- KMo3HTe3 in P63/m: r²SCAN+rVV10 mass density 6.38 g/cm^3, cohesive energy (E_coh) 4.03 eV per atom